- freestanding (001)-oriented ZrO2 thin film 6 cation layers thick, cut from the ferroelectric orthorhombic Pca2_1 phase, P along c, 1×2 supercell, 2 × (OH⁻ on the P+ face, H⁺ on the P− face), 1 La_Zr and 1 H_i per 53 Å² cell, dopants in the surface cation layer of the P+ face: r2SCAN+rVV10 (remark: this method missed its lab check; includes a rearrangement of a face with the dopants in the middle) E_seg(La) relative to mid-slab sites (negative if the segregated site is preferred) -1.628 eV per La